First-principles data

tetragonal BaIr4B4 (P4_2/n)
functional: DFT (r2SCAN)
ε_1 at 633 nm: 9.6
imaginary relative permittivity (2nk) at 633 nm: 16